Computed values

## BaSrSnS3 (P3m1)
r²SCAN+rVV10 results
net magnetization: 0.0 μ_B/atom